{"formula": "orthorhombic InVO4(010)/monoclinic SrNb2O6(101) interface", "xc": "r2SCAN+rVV10 with HSE06 band edges", "VBM of the film relative to the substrate [eV]": -0.20, "CBM of the film relative to the substrate [eV]": -0.06}